Computed values

Within rMS-RPBEl, La₂CoIr₃ (R3̄m, No. 166) (remark: doubtful: it includes the strain energy of another functional's geometry) is found to have an E_mix (ref. LaIr₂ and LaCo₂, both Fd3̄m) of -13.14 meV per atom.
La2Co3Ir (R-3m) was studied in r2SCAN+rVV10 (remark: doubtful: the cells may be in different spin or electronic states, so their differences needn't come from the stated change), where its E_mix (ref. LaIr₂ and LaCo₂, both Fd3̄m) equals 46.99 meV per atom.